DFT results

Compound; Space group; Case; measured; Method; Remark; Result
La3Sn; Pm-3m; (111) surface, 5.8 Å film; -; DFT-PBE; -; density of states within about 0.2 eV of the Fermi level 1.116 states/eV per atom
TaNb2N3; Amm2; -; -; AM05; -; density of states within about 0.4 eV of the Fermi level 0.109 states/eV per atom
SnSeTe; -; As on the Se site in a sheet, doped with 8.33% arsenic; -; DFT-PBEsol; doubtful; work function 4.93 eV
NiZrP2; P4/nmm; (100) surface, 7.2 Å film; -; DFT-PBE; -; surface energy 1.56 J/m²
STAS (Sr3Al3Si2TaO14); -; neutral O interstitial, 46-atom supercell, referenced to the pure elements; -; DFT (LDA); doubtful: it includes the strain energy of another functional's geometry; defect formation energy 0.50 eV
Ca2N (calcium subnitride); R-3m; (11-20) slab, 3.6 Å thick layer; -; r2SCAN+D4; doubtful; density of states within about 0.2 eV of the Fermi level 0.298 states/eV per atom
Ge2SSe; -; free-standing 2D crystal; -; DFT-PBEsol; -; ionization potential 4.38 eV
SrCo2As2; I4/mmm; -; -; vdW-DF-cx; -; "density of states within about 0.2 eV of the Fermi level 0.719 states/eV per atom; spin polarisation near the Fermi level 23.50 %; largest spin moment on one atom 0.454 μB"
GeSi2N4; P2_1/m; C on the N site (site 1 of 4), doped with 12.5% carbon; -; DFT (LDA); doubtful; "net spin moment of the cell 0.111 μB; largest spin moment on one atom 0.047 μB"
cubic gallium mononitride; -; (110) slab, 11.1 Å thick layer; "GaN (P63mc): ionisation energy 7.5 eV (p-type; sum of electron affinity and band gap)"; HSE06@PBE; -; ionization potential 6.64 eV
Mo3B2; P4/mbm; C on the B site, site fraction 1/12; -; r2SCAN+SOC; doubtful: it includes the strain energy of another functional's geometry; substitution energy 1.99 eV
HfZrTi2Si4; Pm; -; -; WC; -; density of states within about 0.4 eV of the Fermi level 0.359 states/eV per atom
tetragonal β-bismuth trioxide; -; (001) slab, 8.3 Å thick layer; -; r2SCAN+rVV10; doubtful: it includes the strain energy of another functional's geometry; surface energy 0.87 J/m²
Bi4TeSe5; R3m; -; -; r2SCAN+D3(BJ); doubtful: the cell and its end members may not have kept one structure; energy of mixing from Bi2Te3 and Bi2Se3 in the R-3m structure -1.045 meV/atom
KMgBi; P4/nmm; (100) slab, 12.2 Å thick layer; -; HSE06@PBE; -; electron affinity 2.93 eV
MgScGaO4; R3m; (11-20) surface, 8.2 Å film; -; DFT-PBEsol; -; surface energy 1.21 J/m²